{"formula": "cubic perovskite strontium ferrate(IV)", "case": "transition: Curie", "xc": "PBE force theorem, mean field", "Curie point from molecular-field theory with force-theorem exchange constants [K]": 918}
{"formula": "hexagonal Co6RhPd", "sg": "P-6m2, hexagonal", "case": "transition: Curie", "xc": "PBE force theorem, mean field", "Curie point from molecular-field theory with force-theorem exchange constants [K]": 1628}
{"formula": "orthorhombic MnCoP", "sg": "Pnma, orthorhombic", "case": "transition: Curie", "xc": "PBE force theorem, mean field", "Curie point from molecular-field theory with force-theorem exchange constants [K]": 1077}
{"formula": "Heusler Cu2MnIn", "case": "transition: Curie", "xc": "PBE force theorem, mean field", "Curie point from molecular-field theory with force-theorem exchange constants [K]": 713}